First-principles data

HSE12s predicts that BaCaAgAuBi2 (C2/m) (remark: doubtful: it includes the strain energy of another functional's geometry) has a mixing energy relative to BaCaAu2Bi2 and BaCaAg2Bi2 in the P-3m1 structure of 5.887 meV atom⁻¹.